Simulation summary

With HSE06 (relaxed in HSE06), we obtain for F_O in amorphous In-Ga-Zn-O (In:Ga:Zn = 1:2:1) (O site with d(O–Ga) = 1.86 Å and d(O–In) = 2.06, 2.16 Å in the defect-free cell) (remark: a learned potential made the glass; not checked against measurements; one site in one model; may include the glass's own relaxation; the ion has left its site, so it's more like an interstitial near a neutral vacancy) a transition level below conduction band (+1/-1) of -0.20 eV.
Calculations on the reaction SiCH3* + H* → CH4* + Si* on Si-terminated tetragonal MoSi2(112) precovered with 14.5 O per nm² (surface cell area 1.24 nm²) with r2SCAN+rVV10//rev-vdW-DF2 (remark: the same calculation in rev-vdW-DF2 missed its lab check on clean surfaces' barriers; the surface itself rearranges; the layer rearranges into a higher form than its reference, and a lower one may exist; the layer has a lower arrangement that the search missed; may include a further rebuilding of the surface; a lower minimum lies just before the saddle) yield an activation barrier from the separately adsorbed reactants of 1.74 eV.